Calculated properties

ML CuInP2S6 (CuInP2S6 prototype), ε_biaxial = -4%, homogeneous +P to −P switching, clamped cell; PBEsol (remark: not checked against measurements); switching barrier 74.82 meV per 10-atom cell